DFT results

When the reaction [C4H6O2]H* + RuO4 → [C4H6O2]ORuO2(OH)* at a full inhibitor layer of butanoic acid (bound by nPrCOOH + OH* → C4H7O2* + H2O; 0.7 per nm²) on SiOCH, modeled as methylated amorphous SiO2 with 2.8 Si-CH3 and 1.4 OH per nm² (in-plane cell area 1.45 nm², pressure of the gas 10 Pa) is calculated with transition-state theory on r2SCAN+rVV10 (remark: not checked against measurements; one patch of a glass that a learned potential made; the product can fall back, so it assumes a further step that takes 1 s; the slab may have a lower form; with estimated vibrations), the log10 of the net turnover frequency in s⁻¹ at 150 °C, neglecting competing reactions is -5.4, the log10 of the net turnover frequency in s⁻¹ at 250 °C, neglecting competing reactions is -4.4 and the log10 of the net turnover frequency in s⁻¹ at 350 °C, neglecting competing reactions is -5.4.
We ran vdW-DF2 on EtOH adsorbed on TiN(111), with a full layer of NH in the places of the next N (coverage 1.08 × 10¹⁴ cm⁻², molecular state) (remark: not checked against measurements; an idealized termination) and found that its E_ads (negative for stable adsorption) is -0.36 eV.
When an inhibitor layer of (tert-butyl)(dimethylamino)dimethylsilane (bound by SiMe2(tBu)(NMe2) + H* → SiC6H15* + C2H7N) on non-crystalline HfO2 with 6.7 surface OH groups per square nanometer (simulation cell cross-section 1.19 nm²) is calculated with optB88-vdW//r2SCAN+rVV10 (remark: r2SCAN+rVV10 missed its lab check on layers' densities and losses; one patch of a glass that a learned potential made; this layer may not form), the saturation coverage, until sites run out or further molecules gain over 0.5 eV less than the first is 1.7 molecules per nm².
We ran r2SCAN+rVV10 on zirconium substituting for germanium in cristobalite-like germanium diselenide (space group I-42d, tetragonal) and found that its minimum Zr–Se interatomic distance in charge state 0 is 2.56 Å, its displacement of Zr from the lattice site in charge state 0 is 0.02 Å, its minimum Zr–Se interatomic distance in charge state -2 is 2.58 Å and its displacement of Zr from the lattice site in charge state -2 is 0.45 Å.
We ran HSE06 ΔSCF on r2SCAN+rVV10 geometries on a Cl atom (in Cl3Hf; bonded to Hf; one of 3 alike) of the adsorbed product of the step Si-H* + HfCl4 → Si-HfCl3* + HCl on H-covered Si(100)-p(2×1) with all dimers doubly occupied (one H per dimer Si) (at a coverage of 0.85/nm²) (remark: not checked against measurements; the product may have lower forms; less sure, as electrons probably drifted into a level that the hole pulls down) and found that its Cl 2p3/2 XPS chemical shift referenced to the Cl atom bonded to Hf in the free HfCl4 molecule is -1.69 eV.
When gaseous AlMe2(SiMe3) (name: dimethyl(trimethylsilyl)aluminium) is calculated with r2SCAN-D4//ωB97X-D3(BJ) (remark: not checked against measurements), the vertical ionization potential is 7.94 eV, the adiabatic IE is 7.21 eV, the AEA is 0.43 eV and the anion vertical electron detachment energy (VEDE) is 1.08 eV.
When one H2 molecule in amorphous hydrogenated silicon nitride (SiN:H) with 20 atomic percent hydrogen (simulation cell Si44N62H26) is calculated with PBE0-D3(BJ) on r2SCAN+rVV10 geometries (remark: not checked against measurements; the glass is a bond-switching model), the energy barrier for permeation from the gas phase to the highest saddle point on the most favourable path through the glass, median across 5 simulation cells is 0.79 eV and the energy barrier for diffusion along the easiest path through the glass (highest point minus lowest-energy site, median of 5 supercells) is 0.84 eV.
When manganese substituting for indium in c-indium oxide (charge 0, spin 2, on the In site with 6 O at a mean 2.19 Å, about C2 symmetry, nucleus: In with 6 O at 2.13 to 2.25 Å, 3.31 Å from the atom with the most spin, mean of 2 alike) is calculated with DD-PBE0 on HSE06 geometries (remark: the isotropic part lacks core polarization), the Fermi contact hyperfine parameter a of ¹¹⁵In is 23.0 MHz and the anisotropic ¹¹⁵In hyperfine interaction constant b (A∥ = a + 2b) is 1.02 MHz.
When Zn atom adsorbed on the Co(0001) surface is calculated with rev-vdW-DF2, the zero-point energy change on adsorption (ΔZPE) is 0.02 eV, the adsorbate net charge from Bader charge analysis is 0.17 e, the change in work function due to adsorption of one adsorbate per 0.85 nm² is -0.50 eV and the highest harmonic wavenumber of the adsorbate is 157 cm⁻¹.
We ran LAK on r2SCAN geometries on an In atom (bonded to 6 O at 2.05 to 2.31 Å) in a-InGaZnO (In:Ga:Zn = 2:2:1) (pristine structure from quench run 2) (remark: such values missed their lab check, which had only other elements; a learned potential made the glass) and found that its ¹¹⁵In NQCC (C_Q) is 182 MHz.
When *CHC(CF3)O → *CHC(CF2)O + *F over Cu(111) is calculated with RPBE//rev-vdW-DF2 (remark: not checked against measurements), the ΔE of reaction with adsorbates at infinite separation is 1.05 eV.
When the surface reaction IrO(ads) → Ir(ads) + O(ads) on Ir(211) is calculated with RPBE//rev-vdW-DF2 (remark: this method puts whole depositions too far uphill), the ΔE of reaction with adsorbates at infinite separation is 0.26 eV.
We ran CCSD(T)//ωB97X-D3(BJ) on the gas-phase dissociative ionization e⁻ + BCl3(NCMe) → BCl2(NCMe)⁺ + Cl + 2 e⁻ (NCMe: acetonitrile) (remark: not checked against measurements) and found that its thermochemical threshold Eth(0 K) is 10.05 eV.
We ran ωB97M-V/SMD//B3LYP-D4 on the aqueous cleavage of the Si-Si bond of SiH2(OH)-SiF3 (a cluster model of silicon) by HF (3 further explicit waters, etchant at 1 mol/L, associative path) (remark: this method missed its lab check; the change with temperature is unreliable) and found that its overall free-energy barrier ΔG‡ (80 °C, largest climb from the reactants or any earlier minimum, even an off-pathway one) is 41.4 kJ/mol and its log10 k (Eyring, per bond, k in s⁻¹, 80 °C, 1 M etchant) is 6.8.
We ran rev-vdW-DF2 on Hf(NMe2)4 adsorbed on Mo(110), with half a layer of O in threefold hollows (2×1) (coverage 0.89 per nm², intact) (remark: partly dissociated, with a bond stretched by over 18%; at best metastable, as a reacted form is lower in r2SCAN+rVV10) and found that its shortest Hf(adsorbate)-O(surface) bond length is 2.20 Å.
When the gas-phase reaction ZrCl3(NiPr2) → ZrCl3(NHiPr) + propene is calculated with ωB97M-V//PBE0-D3(BJ) (remark: not checked against measurements), the ΔH(298 K) of reaction is 80.5 kJ/mol, the ΔGr at 298 K and 1 bar is 22 kJ/mol, the ΔGr at 500 K and 1 bar is -19 kJ/mol and the ΔGr at 700 K and 1 bar is -59 kJ/mol.